Within PET-OMat-S (machine-learned potential), H2 Mn1 [Fm-3m] is found to have an atomic volume of 6 Å^3/atom.

Mo2Ru7Co3 [Pm] was studied in SevenNet-0 (machine-learned potential) (remark: without LO-TO splitting), where its highest optical phonon frequency at Γ equals 258 cm-1.